First-principles data

1. AlCl3 on θ = 0.25 ML O (fcc hollows, 2×2) on Pt(111), associative (non-dissociative) adsorption at 0.94 nm⁻²: r2SCAN+rVV10 surface deformation energy 0.27 eV, adsorbate strain energy (distortion/interaction analysis) 0.73 eV, interaction energy (E$_{int}$) of the distorted fragments, adsorbate and surface -3.09 eV, adsorption energy contribution from nonlocal vdW correlation -0.51 eV, change in zero-point energy upon adsorption 0.03 eV, highest harmonic wavenumber of the adsorbate 658 1/cm
2. Si$_{0.5}$Ge$_{0.5}$(100)-(2×1), with one H on each dimer atom, etch step H2O2(g) → H2O (near the surface, with no covalent bond to it) + O (on the site's own Si and its neighbour Ge), with the surface's Si-Ge (the named bond) parted (the first reaction of H2O2 near the Si-Ge dimer bond of (*Ge)(*GeH)(*Si)SiH), reactant-state bonds at one Si centre: r(Si–H) = 1.49 Å, r(Si–Si) = 2.36 Å, r(Si–Ge) = 2.40/2.45 Å, cell area = 1.22 nm²: transition-state theory on rev-vdW-DF2//r2SCAN+rVV10 (remark: r2SCAN+rVV10 missed its lab check on barriers; another bond may react more easily; one random arrangement of the alloy) log10 r (r in s⁻¹ per free site) from the gas phase at 1 Torr, 25 °C -3.2, log10 r (r in s⁻¹ per free site) from the gas phase at 1 Torr, 250 °C -0.8, log10 r (r in s⁻¹ per free site) from the gas phase at 1 Torr, 600 °C 0.7, base-10 logarithm of the forward rate constant in s⁻¹ at 25 °C, with the adsorbed state as the initial state 3.4, base-10 logarithm of the forward rate constant in s⁻¹ at 250 °C, with the adsorbed state as the initial state 7.0
3. Si$_{2}$Cl$_{6}$ on the Ni/Si-terminated (111) surface of NiSi: detailed balance with unit sticking on r2SCAN+rVV10//rev-vdW-DF2 (remark: the same calculation in rev-vdW-DF2 missed its lab check on binding energies) log₁₀ of the desorption rate coefficient in s⁻¹ at 200 °C 11.5, log₁₀ of the desorption rate coefficient in s⁻¹ at 300 °C 12.3, log₁₀ of the desorption rate coefficient in s⁻¹ at 400 °C 12.9
4. Al_Zn near the a-Al$_{2}$O$_{3}$/a-InGaZn$_{4}$O$_{7}$ interface, 2.3 Å deep in a-InGaZn$_{4}$O$_{7}$, measured from interface 1: HSE (remark: one site in one model; shallow levels aren't counted) charge state stable throughout the band gap of amorphous InGaZn$_{4}$O$_{7}$ 1 e